DFT results

BaVO3Cl in Pnma, S substituting for Cl, 1 in 8 by HSE06 -> theoretical widest gap near the Fermi level 2.073 eV, theoretical gap between filled and empty levels 2.073 eV, net spin moment of the cell 1 μB
Pd$_{4}$SrSi$_{4}$ in #87, (101)-oriented surface, 8.0-Å-thick slab by HISS (remark: doubtful: it includes the strain energy of another functional's geometry) -> surface energy 1.36 J/m²
infinite-layer CuSrO$_{2}$, substitutional Bi on the Cu site (Bi$_{Cu}$), site fraction 1/8 by r2SCAN+SOC (remark: doubtful: the average over energy may be far from the value at the Fermi level itself, and can even change the other way) -> density of states within about 0.4 eV of the Fermi level 0.164 states/eV per atom
Pt$_{2}$IrY$_{3}$Mg$_{3}$ in #157, neutral missing Mg atom (v$_{Mg}$), cell size N$_{atoms}$ = 27 by r2SCAN -> density of states within about 0.4 eV of the Fermi level 0.601 states/eV per atom
Ga$_{3}$CuBa in #107, (100)-oriented surface, 8.8-Å-thick slab by LDA -> work function 3.59 eV
SnTi$_{3}$ in #221, substitutional La on the Ti site (La$_{Ti}$), site fraction 1/24 by LDA -> density of states within about 0.4 eV of the Fermi level 1.493 states/eV per atom
Bi$_{4}$RhLa$_{2}$ in #115, substitutional Pb on the Bi site (Pb$_{Bi}$) (site 2 of 3), site fraction 1/16 by r2SCAN -> substitution energy 0.32 eV
BiPd$_{3}$Ca$_{2}$ in #166, substitutional Sr on the Ca site (Sr$_{Ca}$), 25% Sr doping by PBEsol -> density of states within about 0.4 eV of the Fermi level 0.453 states/eV per atom